First-principles data

Ga_Si near the Si3N4/Al0.25Ga0.75N polar-face interfaces (5.0 Å into the amorphous Si3N4 from interface 2, the N face, (000-1), of Al0.25Ga0.75N against Si3N4, at a site bonded to 4 N) was studied in TASK (remark: one site in one model; the same calculation in HSE06 missed its lab check), where its 0/-1 trap level above the Al0.25Ga0.75N valence band edge equals 1.93 eV.
Al on Si's site near the interface of SiO2 on the polar faces of Al0.25Ga0.75N (5.7 Å into the amorphous SiO2 from interface 2, the N face, (000-1), of Al0.25Ga0.75N against SiO2, at a site bonded to 4 O) was studied in HSE06 (remark: one site in one model; a metastable level; includes a wider rearrangement of the stack; involves a charge at which the stack's own anions bond to each other; not converged with the cell's size; this method missed its lab check), where its +2/+1 trap level above the Al0.25Ga0.75N valence band edge equals 0.73 eV, its E_C − E_t (+2/+1, Al0.25Ga0.75N) equals 2.99 eV, its defect level (+2/+1) above E_V of a-SiO2 equals 1.56 eV and its energy from the +2/+1 transition level up to the amorphous SiO2 CBM equals 5.91 eV.